With r²SCAN+rVV10, we obtain for CHF3 adsorbed on bare rutile-phase SnO2(110) (coverage 0.78 per nm², intact) a shortest F_ads–Sn_surf bond distance of 2.43 Å, a largest Δr(C–F) upon adsorption of 0.061 Å and a largest Δr(C–H) upon adsorption of -0.001 Å.